Calculated properties

AsGaIn3P3 in Amm2, (001)-plane biaxial strain: +2% / DD-r²SCANH / computed band-gap energy 1.10 eV
Bi4GeTe7 in P-3m1, [1-100], [0001] shear strain component = +4.5% / r²SCAN+rVV10 / computed band-gap energy 0.74 eV [experimental value: unstrained Bi4GeTe7 (P-3m1): band gap 0.22 eV (0 K)]
CsSnH in Ama2 / optB86b-vdW / computed band-gap energy 0.64 eV
Cu2CdSnSSe3 in Cm, +2% uniaxial strain along [010] / HSE06 / computed band-gap energy 0.77 eV
Mg3Zn4S5Se2 in R3m / HSE06 / computed band-gap energy 3.00 eV
As2Cu2Ga4S3Se in C2 / HSE06 / computed band-gap energy 1.09 eV
Cu3Hg2Ir in R-3m / r2SCAN / computed band-gap energy 0.00 eV
Ag2Cl6PbSn in R3 / PBE0 / computed band-gap energy 4.76 eV
molybdenum trisulphide (MoS3) in P4/ncc / DD-r²SCANH+SOC / computed band-gap energy 1.90 eV
B2NP in R3m, (0001)-plane biaxial strain: -0.75% / PBEsol / computed band-gap energy 0.00 eV
AgO4TaTl2 in Cm, at the lattice parameters of KTl2TaO4 / HSE06 / computed band-gap energy 3.83 eV
AsGa6N2Sb3 in P1 / PBEsol / computed band-gap energy 0.00 eV
BiIrZr in F-43m / HSE06 / computed band-gap energy 0.93 eV
In4GaP5 in I-4 / N12-SX / computed band-gap energy 1.80 eV [experimental value: Ga0.2In0.8P (alloy, F-43m): band gap 1.54 eV (single crystal, 300 K, direct, absorption)]
Ge6SSe2Te3 in C2 / PBEsol (remark: doubtful: the gap is so narrow that the bands may be crossed or inverted) / computed band-gap energy 0.04 eV
Ru3W5 in Cmmm / SCAN / computed band-gap energy 0.00 eV
distrontium germanide (Sr2Ge) in Fm-3m / MN12-SX / computed band-gap energy 0.77 eV
Cu2S2Te2V in Cmm2 / rev-vdW-DF2 / computed band-gap energy 0.00 eV
Au2MgY in Fm-3m / HSE06 / computed band-gap energy 0.00 eV
InCl in Cmcm, -0.75% biaxial strain in the (001) plane / DD-RSH-CAM / computed band-gap energy 1.93 eV
AsIRa2 in R-3m, -3% [11-20] uniaxial strain, lateral dimensions fixed / DD-r²SCANH / computed band-gap energy 2.29 eV
O4PtZr in I4_1md / HSE06 / computed band-gap energy 2.75 eV
body-centered cubic tellurium hexafluoride / GLLB-SC / computed band-gap energy 8.73 eV
CdHg3O4 in Pm / HSE06+D3(BJ) / computed band-gap energy 1.25 eV